First-principles data

Calculations on SnSiP2 in I-42d with HSE03 yield a volume of 21.4 Å³ per atom.
Calculations on OsB2 in P63/mmc with rev-vdW-DF2 (remark: doubtful: it includes the strain energy of another functional's geometry) yield a formation energy of -0.19 eV per atom.